MoPd5, (10-10)-oriented slab, approximately 8 Å in thickness, {11-20}-oriented in the parent hexagonal frame, silver in place of the outermost palladium by PBEsol -> near-Fermi-level density of states (DOS, window half-width ≈ 0.2 eV) 0.902 states/eV per atom